With PBEsol+DMFT, we obtain for YRu3Ni2 (P6/mmm, no. 191) a largest long-lived d-shell local moment in the paramagnetic state of 0.184 Bohr magnetons, a largest instantaneous d-shell magnetic moment of 1.565 Bohr magnetons and a mass enhancement m*/m of 1.331. Calculations on LaNi2In (Pmma, no. 51) with PBEsol+DMFT yield a largest long-lived d-shell local moment in the paramagnetic state of 0.079 Bohr magnetons, a largest instantaneous d-shell magnetic moment of 1.022 Bohr magnetons and a mass enhancement m*/m of 1.261. Calculations on Ti2GaGe (P63/mmc) with PBEsol+DMFT yield a largest long-lived d-shell local moment in the paramagnetic state of 0.105 Bohr magnetons, a largest instantaneous d-shell magnetic moment of 1.605 Bohr magnetons and a mass enhancement m*/m of 1.157. Calculations on RuNiPt4 (Amm2, no. 38) with PBEsol+DMFT yield a largest long-lived d-shell local moment in the paramagnetic state of 0.419 Bohr magnetons, a largest instantaneous d-shell magnetic moment of 1.643 Bohr magnetons and a mass enhancement m*/m of 1.387. Calculations on TaTiCo2 (P4/mmm, no. 123) (SL with (m, n) = (1, 1)) with PBEsol+DMFT yield a largest long-lived d-shell local moment in the paramagnetic state of 0.547 Bohr magnetons, a largest instantaneous d-shell magnetic moment of 1.617 Bohr magnetons and a mass enhancement m*/m of 1.740. With PBEsol+DMFT, we obtain for CoNi3Al2 (Cm, no. 8) a largest long-lived d-shell local moment in the paramagnetic state of 0.468 Bohr magnetons, a largest instantaneous d-shell magnetic moment of 1.470 Bohr magnetons and a mass enhancement m*/m of 1.629. With PBEsol+DMFT, we obtain for Fe4Co2SiGe (P-4m2, no. 115) (SL with (m, n) = (1, 1)) a largest long-lived d-shell local moment in the paramagnetic state of 2.479 Bohr magnetons and a largest instantaneous d-shell magnetic moment of 2.699 Bohr magnetons. Calculations on NbW3 (Immm, no. 71) with PBEsol+DMFT yield a largest long-lived d-shell local moment in the paramagnetic state of 0.075 Bohr magnetons, a largest instantaneous d-shell magnetic moment of 1.699 Bohr magnetons and a mass enhancement m*/m of 1.019. Calculations on MnCo2Ga4 (P4/mmm, no. 123) with PBEsol+DMFT yield a largest long-lived d-shell local moment in the paramagnetic state of 1.640 Bohr magnetons, a largest instantaneous d-shell magnetic moment of 2.438 Bohr magnetons and a mass enhancement m*/m of 2.792. Calculations on MoGeO2 (R-3m) with PBEsol+DMFT yield a largest long-lived d-shell local moment in the paramagnetic state of 0.092 Bohr magnetons, a largest instantaneous d-shell magnetic moment of 1.635 Bohr magnetons and a mass enhancement m*/m of 1.127. With PBEsol+DMFT, we obtain for Co2PtAl3 (P4/mmm, no. 123) a largest long-lived d-shell local moment in the paramagnetic state of 0.129 Bohr magnetons, a largest instantaneous d-shell magnetic moment of 1.317 Bohr magnetons and a mass enhancement m*/m of 1.266. With PBEsol+DMFT, we obtain for Fe2RuRhPt2 (P4mm, no. 99) (SL with (m, n) = (1, 1)) (remark: not the ground state) a largest long-lived d-shell local moment in the paramagnetic state of 2.280 Bohr magnetons and a largest instantaneous d-shell magnetic moment of 2.669 Bohr magnetons. With PBEsol+DMFT, we obtain for Zn2VSe2S2 (C2, no. 5) (SL with (m, n) = (1, 1)) a largest long-lived d-shell local moment in the paramagnetic state of 1.153 Bohr magnetons, a largest instantaneous d-shell magnetic moment of 1.984 Bohr magnetons and a mass enhancement m*/m of 2.228. Calculations on L12 CoPt3 with PBEsol+DMFT yield a largest long-lived d-shell local moment in the paramagnetic state of 1.669 Bohr magnetons, a largest instantaneous d-shell magnetic moment of 1.948 Bohr magnetons and a mass enhancement m*/m of 3.317. Calculations on NaCuMnTeSe (P3m1, no. 156) (SL with (m, n) = (2, 2)) with PBEsol+DMFT yield a largest long-lived d-shell local moment in the paramagnetic state of 4.797 Bohr magnetons and a largest instantaneous d-shell magnetic moment of 4.818 Bohr magnetons. With PBEsol+DMFT, we obtain for Mo2SiP (Pmc21, no. 26) (SL with (m, n) = (1, 1)) a largest long-lived d-shell local moment in the paramagnetic state of 0.138 Bohr magnetons, a largest instantaneous d-shell magnetic moment of 1.755 Bohr magnetons and a mass enhancement m*/m of 1.135. With PBEsol+DMFT, we obtain for LuScMn2Ru2Si2Ge2 (C222) (1 + 1 superlattice) a largest long-lived d-shell local moment in the paramagnetic state of 2.704 Bohr magnetons and a largest instantaneous d-shell magnetic moment of 3.051 Bohr magnetons. With PBEsol+DMFT, we obtain for FePdNi4 (P-3m1, no. 164) (SL with (m, n) = (2, 2)) a largest long-lived d-shell local moment in the paramagnetic state of 2.115 Bohr magnetons and a largest instantaneous d-shell magnetic moment of 2.530 Bohr magnetons. Calculations on LaRuGe (P4/nmm, no. 129) with PBEsol+DMFT yield a largest long-lived d-shell local moment in the paramagnetic state of 0.069 Bohr magnetons, a largest instantaneous d-shell magnetic moment of 1.483 Bohr magnetons and a mass enhancement m*/m of 1.055. With PBEsol+DMFT, we obtain for Co2AgAl (P4/mmm, no. 123) a largest long-lived d-shell local moment in the paramagnetic state of 0.885 Bohr magnetons, a largest instantaneous d-shell magnetic moment of 1.567 Bohr magnetons and a mass enhancement m*/m of 2.708. With PBEsol+DMFT, we obtain for Ta6RhSb (Pm-3, no. 200) (SL with (m, n) = (1, 1)) a largest long-lived d-shell local moment in the paramagnetic state of 0.087 Bohr magnetons, a largest instantaneous d-shell magnetic moment of 1.314 Bohr magnetons and a mass enhancement m*/m of 1.018. With PBEsol+DMFT, we obtain for Mn2Fe4SnSi (P4/mmm) (1 + 1 superlattice) a largest long-lived d-shell local moment in the paramagnetic state of 3.063 Bohr magnetons and a largest instantaneous d-shell magnetic moment of 3.314 Bohr magnetons. With PBEsol+DMFT, we obtain for GdNiGe (P63/mmc, no. 194) a largest long-lived d-shell local moment in the paramagnetic state of 0.088 Bohr magnetons, a largest instantaneous d-shell magnetic moment of 1.023 Bohr magnetons and a mass enhancement m*/m of 1.227. Calculations on L10 VIr with PBEsol+DMFT yield a largest long-lived d-shell local moment in the paramagnetic state of 0.327 Bohr magnetons, a largest instantaneous d-shell magnetic moment of 1.872 Bohr magnetons and a mass enhancement m*/m of 1.278.